{"compound": "V_N near the interfaces of Si₃N₄ on polar-terminated GaN", "system": "6.0 Å deep in GaN from interface 2, the N-polar (0001̄) face of GaN in contact with Si₃N₄, 4-fold Ga coordinated", "method": "HSE06", "remark": "one site in one model; a metastable level; this method missed its lab check", "(+2/+1) charge transition level above the a-Si₃N₄ VBM [eV]": 0.16, "thermodynamic transition level (+2/+1), energy below the conduction band minimum of amorphous Si₃N₄ [eV]": 4.28}
{"compound": "an N vacancy near the interface of amorphous Al2O3 on amorphous Si3N4", "system": "3.1 Å into the amorphous Si3N4 from interface 2, at a site bonded to 3 Si", "method": "HSE06", "remark": "one site in one model; one charge is only metastable; the glass itself may hold the carrier; the carrier is trapped on other atoms nearby; not converged with the cell's size; this method missed its lab check", "(+2/+1) charge transition level above the a-Si₃N₄ VBM [eV]": -0.06, "thermodynamic transition level (+2/+1), energy below the conduction band minimum of amorphous Si₃N₄ [eV]": 4.51, "(+2/+1) charge transition level above the a-Al₂O₃ VBM [eV]": 2.07, "thermodynamic transition level (+2/+1), energy below the conduction band minimum of amorphous Al₂O₃ [eV]": 3.37}
{"compound": "N vacancy near the interface of SiO2 on Si3N4 (model 2)", "system": "a-Si₃N₄ side of interface 1, d = 0.0 Å", "method": "r²SCAN", "remark": "one site in one model; the glass itself may hold the carrier; its rebonding leaves an atom further out short of a bond; the same calculation in HSE06 missed its lab check", "(+1/0) charge transition level above the a-Si₃N₄ VBM [eV]": 0.77}